Simulation summary

rev-vdW-DF2 predicts that CHOH adsorbed on Mo(110) precovered with 7.1 CO per nm² (1.12 nm² cell) has a net Bader charge on the adsorbate of -0.59 e, a work function change on adsorption of -0.40 eV and a highest harmonic wavenumber of the adsorbate of 3477 cm-1.

rev-vdW-DF2 gives MeCp adsorbed on Ir(100) a net Bader charge on the adsorbate of -0.11 e, a work function change on adsorption (one adsorbate per 1.19 nm²) of -0.97 eV and a highest harmonic wavenumber of the adsorbate of 3103 cm-1.